cobalt disilicide (space group Fm-3m, no. 225), random distribution of B on the Si sublattice, 9% of Si sites, equivalent to 5.8 per 100 total lattice sites / PBEsol (remark: many defects may have changed form on relaxing) / typical distance from B to the nearest B 3.43 Å / typical distance from B to the nearest Co 2.05 Å / typical distance from B to the nearest Si 2.24 Å / typical distance from Co to the nearest Co 3.51 Å / typical distance from Co to the nearest Si 2.25 Å / typical distance from Si to the nearest Si 2.53 Å